We ran r2SCAN meta-GGA on Sb substituting for Se (site 1 of 2) in SnGe4Se2Te3 (space group R3m) (1 in 8) and found that its a is 4.123 Å, its c is 55.21 Å, its average distance from the impurity site to the 6 nearest atoms is 2.922 Å and its relative change in volume per atom is -0.296 %. When Pd₃AgHg₃ (space group C2/m) is calculated with r2SCAN meta-GGA, the volume per atom is 17.7 Å^3/atom. When CsKMgSnS4 (space group I222) is calculated with DFT (PBEsol), the theoretical band-gap energy is 2.37 eV. When a (110)-oriented ordered Hf₀.₅Zr₀.₅Ge surface (space group Pmc2₁) (film 9.4 angstroms in thickness) is calculated with r2SCAN+SOC (remark: doubtful: it includes the strain energy of another functional's geometry), the surface energy is 1.81 J/m2. When a sheet of SnTiNb2S8 (space group C2) (1 layer) is calculated with HSE06+D3(BJ), the theoretical band-gap energy is 0.00 eV. We ran DFT (PBEsol) on a Mn_Ru center (site 3 of 3) in Ru₅NiAl₆ (space group P4/mmm) (substitution level 1/20) and found that its DOS within ~0.4 eV of EF is 0.614 states/eV per atom, its degree of spin polarisation around EF is -4.04 %, its net spin magnetic moment per cell is 3.123 Bohr magnetons and its maximum atom-resolved spin moment is 2.767 Bohr magnetons. We ran HSE06 hybrid DFT on Ag substituting for Mg (site 1 of 3) in Mg3SeTe2 (space group Cc) (1 in 18) and found that its theoretical width of the largest electronic gap close to EF is 2.312 eV, its theoretical electronic gap between occupied and empty levels is 0.497 eV, its net spin magnetic moment per cell is 1 Bohr magnetons and its maximum atom-resolved spin moment is 0.255 Bohr magnetons. When Li₂Mg₂BiAs (space group P4̄m2) is calculated with HSE06 hybrid DFT, the theoretical width of the largest electronic gap close to EF is 1.125 eV and the theoretical electronic gap between occupied and empty levels is 1.125 eV.